Computed values

r²SCAN+U run on Co7O12As2 [Imma, orthorhombic] finished: ρ_calc = 5.57 g/cm3, decomposition energy (negative if stable) = -34 meV per atom